Calculated properties

triclinic C$_{16}$H$_8$N$_2$ in P$\bar{1}$, no. 2 | rVV10 (remark: doubtful: the cell isn't fully relaxed) | CBM effective mass 2.20 m0